Formula & Space group & Method & Remark & Excess enthalpy over a mechanical mixture of C2/m LaYO3 and C2/m LaScO3 [meV per atom] \\
\hline
La2YScO6 & Cm & PBEsol & doubtful: it includes the strain energy of another functional's geometry & 35.76 \\